First-principles data

According to r2SCAN+rVV10, the reaction Cl* + PH2(tBu) → PH(tBu)* + HCl (PH2(tBu) = (tert-butyl)phosphine) on Si0.5Ge0.5(100)-(2×1), with one Cl on each dimer atom (1.22 nm² cell) (remark: one random arrangement of the alloy) has a d_P-Ge (new bond, product state) of 2.35 Å.